mBEEF gives Ba4BiOSb (space group #107) a heat of formation of -1.69 eV atom⁻¹.